Y₅N [R-3m, #166], carbon-for-nitrogen substitution (C_{N}), 1/4 substitution by HSE06 hybrid DFT (remark: doubtful: it includes the strain energy of another functional's geometry) → substitution energy 2.09 eV
In₄PAs₂Sb [I-4, #82], silicon-for-arsenic substitution (Si_{As}) (site 2 of 2), 1/8 substitution by MS-PBEl (remark: doubtful: it includes the strain energy of another functional's geometry) → substitution energy 1.60 eV
Rb₃RhH₆ [Fm-3m, #225], cesium-for-rubidium substitution (Cs_{Rb}) (6-fold site), 1/12 substitution by PET-OMat-S (machine-learned potential) → substitution energy 0.18 eV
Mo₂Ga₂C [P6₃/mmc, #194], aluminum-for-gallium substitution (Al_{Ga}), 1/16 substitution by DFT (PBEsol) → substitution energy 0.04 eV
BaHfAs₂O₈ [P-3, #147], bismuth-for-arsenic substitution (Bi_{As}), 1/6 substitution by PET-OMat-S (machine-learned potential) → substitution energy 3.40 eV
Co2P [P-62m], Au substituting for Co (4-fold site), 1 in 18 by MACE-MPA-0 (machine-learned potential) → substitution energy 2.49 eV
LaTi₃O₇ [P2₁/m, #11], nitrogen-for-oxygen substitution (N_{O}) (site 5 of 7), 1/28 substitution by r2SCAN meta-GGA (remark: doubtful: a missing or small moment may come from starting with too little spin, or none) → substitution energy 2.67 eV
MnPtNi₂N [P4/mmm, #123], copper-for-manganese substitution (Cu_{Mn}), 1/8 substitution by r2SCAN+rVV10 → substitution energy 1.50 eV
Hf₃Te [P1, #1], sulfur-for-tellurium substitution (S_{Te}), 1/8 substitution by DFT (PBEsol) → substitution energy -1.28 eV
HfRh₆Si₄ [P-6m2, #187], cobalt-for-rhodium substitution (Co_{Rh}) (5-fold site), 1/18 substitution by r2SCAN meta-GGA → substitution energy 0.97 eV
SrAg₂Al₃ [P6/mmm, #191], gold-for-silver substitution (Au_{Ag}), 1/12 substitution by HSE06 hybrid DFT → substitution energy -0.83 eV
Li3TaO4 [P2/c], Zn substituting for Li (site 3 of 3), 1 in 12 by SCAN+rVV10 (remark: doubtful: it includes the strain energy of another functional's geometry) → substitution energy 4.50 eV
SiO₂ [P2₁2₁2₁, #19], magnesium-for-silicon substitution (Mg_{Si}) (site 2 of 2), 1/16 substitution by PET-OMat-S (machine-learned potential) → substitution energy 6.16 eV
MoPt₂ [Cmcm, #63], lead-for-molybdenum substitution (Pb_{Mo}), 1/12 substitution by r2SCAN+SOC (remark: doubtful: it includes the strain energy of another functional's geometry) → substitution energy 2.49 eV
Sc2TiRh5B2 [P4/mbm], C substituting for B, 1 in 8 by vdW-DF (remark: doubtful: it includes the strain energy of another functional's geometry) → substitution energy 1.97 eV
V₂WMoSi₈ [P2/m, #10], hafnium-for-vanadium substitution (Hf_{V}) (site 2 of 2), 1/4 substitution by r2SCAN meta-GGA → substitution energy 0.84 eV
Ti₂C [I4₁/amd, #141], germanium-for-carbon substitution (Ge_{C}), 1/8 substitution by DFT-LDA (remark: doubtful: it includes the strain energy of another functional's geometry) → substitution energy 3.19 eV
Pt₂B [P6₃/mmc, #194], tantalum-for-platinum substitution (Ta_{Pt}), 1/16 substitution by SOGGA11 → substitution energy -0.67 eV
Zr₂PtNiGe₄ [Pm, #6], antimony-for-germanium substitution (Sb_{Ge}) (next to 2 Ni and 1 Pt), 1/16 substitution by optB86b-vdW (remark: doubtful: it includes the strain energy of another functional's geometry) → substitution energy 0.33 eV
Pt4S3Se3Te2 [P1], Sb substituting for Te (site 1 of 2), 1 in 4 by vdW-DF (remark: doubtful: it includes the strain energy of another functional's geometry) → substitution energy 0.39 eV
B-Ta2O5 [C2/c], Cu substituting for Ta, 1 in 12 by PET-OMAD-S+D3(BJ) (machine-learned potential) → substitution energy 12.29 eV
BaW₂O₆ [C2/m, #12], potassium-for-barium substitution (K_{Ba}), 1/4 substitution by r2SCAN+rVV10+SOC (remark: doubtful: it includes the strain energy of another functional's geometry) → substitution energy 3.34 eV
GaGeSb [P-3m1, #164], arsenic-for-germanium substitution (As_{Ge}), 1/8 substitution by DFT (PBEsol) → substitution energy 0.40 eV
HfWSi2C4 [P3m1], In substituting for Si (site 1 of 2), 1 in 8 by r2SCAN+SOC → substitution energy 2.57 eV
stannite-type Cu₂ZnSnS₄, lead-for-copper substitution (Pb_{Cu}), 1/10 substitution by HSE06 hybrid DFT (remark: doubtful: it includes the strain energy of another functional's geometry) → substitution energy 2.32 eV
BaAu₂In [R-3m, #166], lanthanum-for-barium substitution (La_{Ba}), 1/8 substitution by SG4 (remark: doubtful: it includes the strain energy of another functional's geometry) → substitution energy 0.11 eV
MgCeNi₄ [F-43m, #216], lithium-for-magnesium substitution (Li_{Mg}), 1/8 substitution by DFT (PBEsol) → substitution energy 0.34 eV
Mn₂Au₃Al [P4mm, #99], cadmium-for-gold substitution (Cd_{Au}) (next to 4 Al, 1 Au and 5 Mn), 1/12 substitution by r2SCAN meta-GGA → substitution energy 1.18 eV
SnSi6Ge7 [Cm], Bi substituting for Ge (site 7 of 7), 1 in 21 by r2SCAN+SOC (remark: doubtful) → substitution energy 1.82 eV
BaPt₄Si₄ [I4/m, #87], cesium-for-barium substitution (Cs_{Ba}), 1/4 substitution by DFT (PBEsol) → substitution energy 1.81 eV
Pd₃Ni₃GeSi₂ [P31m, #157], cobalt-for-silicon substitution (Co_{Si}), 1/6 substitution by vdW-DF (remark: doubtful: it includes the strain energy of another functional's geometry) → substitution energy 2.02 eV
Ba₈Bi₅Te [I-4, #82], manganese-for-bismuth substitution (Mn_{Bi}) (site 2 of 2), 1/10 substitution by r2SCAN+rVV10 (remark: doubtful: it includes the strain energy of another functional's geometry) → substitution energy 3.33 eV